Calculated properties

Silver dissolved at low concentration in Y8Si11 (space group Imm2, #44) was studied in r²SCAN (remark: it replaces Si; with a chemical potential of -0.2 eV for the replaced atom), where its dissolution energy from the elemental solute equals 0.26 eV.
Within HSE, Ba2BiIrO6 (110) (space group P-1, #2) (terminated by O over 2 Ba, from the bulk band edges) is found to have an ionization potential (IP) of 2.9 eV.
Within r2SCAN+rVV10, Sr(SH)2 (space group P-3m1, #164) is found to have a formation energy of -1.1 eV per atom.
Sc_Zr–F_i in monoclinic zirconium oxide was studied in HSE (remark: Sc_Zr–F_i(0) can rearrange into a lower defect; the host may rearrange around Sc_Zr–F_i(0); Sc_Zr–F_i can rearrange into a lower defect; the host may rearrange around F_i(0); F_i can rearrange into a lower defect), where its pair binding energy (positive means attraction) for neutral defects equals 0.98 eV.
Within HSE, BaNd2CoS5 (001) (space group I4/mcm, #140) (terminated by half a layer of S over Nd2S, from the bulk band edges) (remark: 4f levels left out) is found to have an electron affinity (EA) of 4.3 eV.
Within r²SCAN, Na2RuO3 (010) (space group C2/c, #15) (terminated by Na3RuO4 over 2 O) is found to have a specific surface energy of 1.2 J/m².
Sn3Se4 (001) (space group C2/m, #12) (terminated by Sn over Se and, on the other side, terminated by Se over Sn) was studied in r2SCAN+rVV10, where its average surface energy equals 0.31 J/m² and its mean direction-averaged surface stress (tensile positive) equals 0.4 N/m.
The Li_i defect in rhodium sesquioxide(II) was studied in r2SCAN with HSE06 band edges, where its (1+/0) CTL above the VBM equals 2.48 eV and its (1+/0) CTL below the CBM equals 0.06 eV.
The v_Zr defect in ordered PbZr0.25Ti0.75O3 (space group I4mm, #107) (under the most favorable growth conditions for the defect) was studied in r2SCAN with HSE06 band edges (remark: further charges may be stable), where its energy of defect formation with the Fermi level at the gap centre equals 0.01 eV.
Within r²SCAN, CaCo2As2 (001) (space group I4/mmm, #139) (terminated by As over 2 Co) is found to have an electron work function of 4.9 eV.
The Ti_Ga defect in hexagonal gallium(III) nitride was studied in DD-RSH-CAM (remark: further charges may be stable), where its PL FWHM (300 K, hole capture, initial charge 0) equals 0.61 eV.
Within r2SCAN+rVV10, Sr2SnS4 (110) (space group Ama2, #40) (terminated by S over 3 S) is found to have an energy of filled surface states above the top of the valence band of 0.13 eV and a mean tensile surface stress (τ11 + τ22)/2 of 0.7 N/m.